| formula | space group | method | remark | ΔHf [eV per atom] |
|---|---|---|---|---|
| NaAsSe2 | R3m | LAK | - | -0.47 |
| BaHfN2 | I-42d | DFT-r2SCAN | - | -1.51 |
| LaAgZnAl2 | Imm2 | DFT-HSE06 | doubtful: it includes the strain energy of another functional's geometry | -0.42 |
| TiBC | P63/mmc | RPA@r2SCAN | - | -0.51 |
| Bi₂Ir | Fm3̄m, no. 225 | RPA@r2SCAN | - | 0.03 |
| CaCd₂ZnTe₄ | R3m, no. 160 | DFT-r2SCAN | - | -0.79 |
| Cs2TiSe3 | Cmcm | DFT-PBEsol | - | -1.29 |
| Ti3Pt2Ga | P4/mmm | DFT-HSE06 | - | -0.83 |
| ZrAlSe | P4/nmm | DFT-r2SCAN | - | -0.98 |
| CaZr₂Ru₂ | I4/mmm, no. 139 | r2SCAN-L | - | -0.25 |
| SnSiGe₂ | Pmm2, no. 25 | GAM | - | 0.11 |
| Zn₅S₄Te | I4̄, no. 82 | r2SCAN+D3(BJ)-ATM | doubtful: it includes the strain energy of another functional's geometry | -0.90 |
| Nb₂Mo₄IrAl | Pm, no. 6 | DFT-HSE06 | doubtful: it includes the strain energy of another functional's geometry | -0.23 |
| Ta₄AlSi | I422, no. 97 | DFT (LDA) | - | -0.37 |
| Na₆AgAuO₂ | P6̄m2, no. 187 | SevenNet-0 (machine-learned potential) | - | -0.67 |
| Ca₂SnSe₃ | P3̄m1, no. 164 | WC | - | -1.49 |